Compound	Space group	Theory	E_form [eV atom⁻¹]
strontium yttrium niobate (Sr2YNbO6)	Fm-3m	r2SCAN+rVV10	-3.38
BeCu4Y	P-6m2	r²SCAN	-0.17
FeMo4Ta5	R-3m	r²SCAN	-0.14
CuLiTe3Zr	Pnma	B3LYP	-0.90
Hf2OZr2	P4/mmm	r²SCAN	-1.16
Cu3PS2Te2	Pmn2_1	r²SCAN	-0.12
CaMg2N2	P-3m1	HSE	-0.82
BaPtSi	P2_13	r²SCAN	-1.08
Cu2MgO4	I4_1/amd	r2SCAN+U	-1.23
LiRhPb4	I4/mcm	r2SCAN+rVV10	-0.19
K4O5Re	I4	r²SCAN	-1.79
NiO6Pt3	Pbam	r2SCAN+U	-0.83